DFT results

According to r2SCAN+rVV10, BaAg4Br6 (space group I-42m) has a conduction-band effective mass of 0.36 m_e.

According to r2SCAN+rVV10, SrLa2Se4 (space group Fd-3m) has a conduction-band effective mass of 0.66 m_e.

At the r2SCAN+rVV10 level, C4H4O4Pb (space group P21/c) shows a conduction-band effective mass of 1.50 m_e.

According to r2SCAN+U, Ni3PtO2(BO3)2 (space group C2/m) has a conduction-band effective mass of 14.00 m_e.

At the r2SCAN meta-GGA level, Cs3BaCa2H9 (space group P-3m1) shows a conduction-band effective mass of 0.51 m_e.

At the r2SCAN meta-GGA level, scheelite-type EuWO4 shows a conduction-band effective mass of 2.10 m_e.

According to r2SCAN+rVV10, Cs3LaNp2Te6 (space group C2/m) has a conduction-band effective mass of 0.55 m_e.

At the r2SCAN meta-GGA level, half-Heusler HfNiPb shows a conduction-band effective mass of 0.54 m_e.

At the r2SCAN+rVV10 level, RbMg4Sb2As (space group P4/mmm) shows a conduction-band effective mass of 0.31 m_e.

At the r2SCAN+rVV10 level, Rb3Tl3CdBr8 (space group R-3m) shows a conduction-band effective mass of 0.91 m_e.

According to r2SCAN+rVV10, C13H14N2O2S (space group P2_1) has a conduction-band effective mass of 2.40 m_e.

At the r2SCAN meta-GGA level, La4CmN5 (space group I4) shows a conduction-band effective mass of 0.25 m_e.